Calculated properties

When rhombohedral Ra2SrPoO6 (R-3) is calculated with r²SCAN shifted to the HSE06 gap, the index of refraction at 589 nm for light polarized perpendicular to the c-axis is 2.02 and the n (E ∥ c, λ = 589 nm) is 2.01.
When monoclinic LiPr2RuO6 (P2_1/c) is calculated with r2SCAN meta-GGA, the ΔE to next VB (same spin) is 0.07 eV.
We ran r2SCAN meta-GGA on orthorhombic TaFeNiPt (Pmmm) and found that its largest local spin moment inside an integration sphere is 2.41 Bohr magnetons.
We ran r2SCAN meta-GGA on CaPtNpO6 (P-31c) and found that its average net Bader charge per Ca atom is 1.66 e, its average net Bader charge per Pt atom is 1.62 e, its average net Bader charge per Np atom is 2.77 e and its average net Bader charge per O atom is -1.01 e.